DFT results

RPBE on r2SCAN geometries run on TiSi2 (Fddd), Cd diffusion by exchange with a vacancy, substitutional on the Si site, paired with a Si vacancy, a < b < c setting, chemical potentials limited by the elemental phases or spontaneous vacancy formation, competing compounds neglected (remark: the same calculation in r2SCAN missed its lab check; diffusion in real samples may be far faster) finished: activation energy of diffusion with equilibrium vacancies, Ti-rich = 2.02 eV, activation energy of diffusion with equilibrium vacancies, Si-rich = 2.79 eV
HSE06 run on t-ZrO2:Eu (P42/nmc) with 6.25% Eu on the cation sublattice and 1.56% charge-compensating V_O on the O sublattice, zero external stress, random alloy modelled by one Zr30Eu2O63 SQS (remark: not checked against measurements) finished: average high-frequency dielectric constant ε_∞ = 4.69